Computed values

Compound; Space group; Functional; Volume per atom [Å³/atom]
Li2CeAcTe4; P2/m; r²SCAN+rVV10; 32.2